Simulation summary

According to DFT-r2SCAN, silver chromium fluoride (Ag3CrF6) (P21/c) has a theoretical density of 5.92 g/cm3, an E_hull (compound itself excluded from the hull) of -5 meV per atom and an energy of cohesion of 3.71 eV atom⁻¹.
At the DFT-r2SCAN level, intermetallic La3YIr2 (R-3m) shows a theoretical density of 7.84 g/cm3, an energy of cohesion of 5.69 eV atom⁻¹ and a density of states at the Fermi level of 0.88 per eV per atom.
At the r2SCAN+rVV10 level, CsCu4Sb3 (P4/mmm) shows a theoretical density of 6.95 g/cm3, an E_hull (compound itself excluded from the hull) of 107 meV per atom, an energy of cohesion of 3.27 eV atom⁻¹ and a density of states at the Fermi level of 0.26 per eV per atom.
According to DFT-r2SCAN, cesium rubidium gallium oxide (Cs2RbGaO3) (C2/m) has a theoretical density of 4.97 g/cm3, an E_hull (compound itself excluded from the hull) of 10 meV per atom and an energy of cohesion of 3.62 eV atom⁻¹.